Simulation summary

| crystal | symmetry | system | method | p-type Seebeck coefficient S (10¹⁹ cm⁻³, 600 K, AMSET) [uV/K] | peak thermoelectric power factor (PF) for holes calculated with AMSET at 600 K [μW/(cm K²)] | (S²σ)_max for hole doping along the highest-PF axis (AMSET, T = 600 K) [μW/(cm K²)] | ratio of the maximum p-type power factor along the best axis to the worst-axis power factor at the same carrier concentration (AMSET, 600 K) | figure of merit zT at 600 K and optimal hole doping, using an assumed value of κl |
|---|---|---|---|---|---|---|---|---|
| In4S3 | Pnnm, no. 58 | temperature: 600, bands: hse06, carriers: holes, doping: 19 | AMSET without the carriers' screening of phonons (r2SCAN's bands fitted to HSE06's, with spin-orbit coupling) | 373 | 4.6 | 5.8 | 1.8 | 0.25 |